Calculated properties

WRu2Ag (space group Ama2) | HSE06 | formation energy per atom 0.38 eV per atom
CsBe2Cl5 (space group C2) | PBEsol | formation energy per atom -1.68 eV per atom
Ta3NbMo2 (space group P4/mmm) | SCAN | formation energy per atom -0.14 eV per atom
LiBC (space group P-6m2) | LDA | formation energy per atom -0.42 eV per atom
Pb4CdTe5 (space group Immm) | OFR2 (remark: doubtful: it includes the strain energy of another functional's geometry) | formation energy per atom -0.43 eV per atom
Ga2Al3As5 (space group I-4m2) | r²SCAN+SOC | formation energy per atom -0.56 eV per atom
MoWS6 (space group C2/m) | PBEsol | formation energy per atom -0.35 eV per atom
Sr2P2O7 (space group C2/m) | PBEsol | formation energy per atom -2.81 eV per atom
CsRbH2S2 (space group Pm) | r²SCAN+SOC | formation energy per atom -0.92 eV per atom
BaAg2HfSe2S2 (space group C2) | PBEsol | formation energy per atom -1.06 eV per atom
Cd3HgS3Se (space group Amm2) | MACE-MPA-0 (machine-learned potential) | formation energy per atom -0.51 eV per atom
NbV2C2 (space group R-3m) | r2SCAN | formation energy per atom -0.62 eV per atom